Computed values

AlLa$_3$BeS$_7$ in P6$_3$, point defect Te$_{S}$ (site 1 of 3), 1 in 28 by HSE06 -> computed widest band gap in the vicinity of the Fermi level 2.729 eV, computed energy gap between occupied and unoccupied states 2.729 eV
Y2Sc3AlN6 in Pm, neutral Al-on-Y antisite (site 2 of 2), 24-atom cell by evGW@r2SCAN -> computed widest band gap in the vicinity of the Fermi level 1.632 eV, computed energy gap between occupied and unoccupied states 1.632 eV